{"formula": "monoclinic ordered Si0.5Sn0.5", "sg": "Cm", "case": "-0.75% uniaxial strain along [010]", "xc": "LDA", "volume [Å³/atom]": 26.1}
{"formula": "monoclinic GaAlO3", "sg": "C2/m", "case": "+0.75% biaxial strain in the (001) plane", "xc": "PBEsol", "longest distance from Ga to its first shell of neighbours [Å]": 2.078}
{"formula": "orthorhombic Ag3Ni3In2Sb2", "sg": "Pmm2", "xc": "PET-OMat-S (machine-learned potential)", "lowest optical phonon at the zone centre (negative if imaginary) [cm⁻¹]": -26.71}
{"formula": "6H-SiC", "sg": "P63mc", "case": "started as P63mc", "xc": "LAK", "remark": "doubtful: it includes the strain energy of another functional's geometry", "energy of formation [eV/atom]": -0.30, "experiment": "formation enthalpy -65.2 kJ/mol (6H, 298 K)"}
{"formula": "hexagonal ordered W0.5Mo0.5N", "sg": "P6_3/mmc", "case": "-0.75% biaxial strain in the (0001) plane", "xc": "PET-OMat-S (machine-learned potential)", "remark": "without LO-TO splitting", "top optical phonon [cm-1]": 596}
{"formula": "rhombohedral Ru2Cu5Al5", "sg": "R3", "xc": "AM05", "remark": "doubtful: it includes the strain energy of another functional's geometry", "energy of formation [eV/atom]": -0.16}
{"formula": "AuAg8In2Sb", "sg": "Amm2", "case": "+0.8% biaxial strain in the (001) plane", "xc": "PBE", "volume [Å³/atom]": 19.6}
{"formula": "GaAl2PAs2", "sg": "Cm", "case": "-0.75% biaxial strain in the (001) plane", "xc": "AM05", "mean electron mass [m_e]": 0.33}